First-principles data

trigonal Al3 Ga2 In1 Sb6 in P3m1, trigonal (+2% biaxial strain parallel to (11-20), zero out-of-plane strain) was studied in r2SCAN (remark: without LO-TO splitting), where its ω_max(Γ) equals 313 cm^-1.
orthorhombic Mo1 Nb1 in Cmmm, orthorhombic was studied in PBEsol, where its polycrystalline transverse sound velocity equals 2.923 km s⁻¹ and its Debye temperature from elastic constants equals 385.8 K. In the lab, Nb0.5Mo0.5 (alloy, bcc, Im-3m) shows a Debye temperature of 380 K (calorimetric).
trigonal Se2 Te2 Ti1 Zr1 in P3m1, trigonal (uniaxial strain ∥ [11-20]: +1%, transverse dimensions constant) was studied in rVV10 (remark: without LO-TO splitting), where its ω_max(Γ) equals 258 cm^-1.
Ru2IrAg in Pmmm was studied in optB88-vdW, where its electronic DOS in a window of about ±0.2 eV centered on the Fermi energy equals 1.219 states/eV per atom and its average Fermi velocity equals 3.290 10⁵ m/s.
TaNbCSn in P-3m1 (on the lattice of VNbCSn) was studied in r2SCAN+SOC, where its electronic DOS in a window of about ±0.2 eV centered on the Fermi energy equals 0.370 states/eV per atom.
Within LDA, cubic Mo1 Ni1 Ti2 in Fm-3m, cubic is found to have a mean atomic volume of 13.6 Å3/atom.
monoclinic B1 C1 Y10 in C2/m, monoclinic was studied in HSE06, where its electronic DOS in a window of about ±0.4 eV centered on the Fermi energy equals 1.042 states/eV per atom.
orthorhombic ordered NbAs0.5P0.5 in Imm2, orthorhombic was studied in PBEsol (remark: doubtful), where its electron-phonon coupling parameter equals 0.063 and its electronic mean free path ℓ at room temperature equals 34.19 nm.
tetragonal Ge1 Nb1 Si7 W3 in P4mm, tetragonal was studied in rVV10, where its mean atomic volume equals 14.4 Å3/atom.
tetragonal Hf2 O1 Ti2 in P4/mmm, tetragonal was studied in HSE06, where its mean atomic volume equals 16.1 Å3/atom.
Within PBEsol, tetragonal Ga1 O2 S1 Y1 in P4mm, tetragonal is found to have a Debye temperature from elastic constants of 456.3 K.
monoclinic K2 Pt1 S1 Se1 in C2/c, monoclinic was studied in PBEsol, where its bulk modulus equals 35 GPa.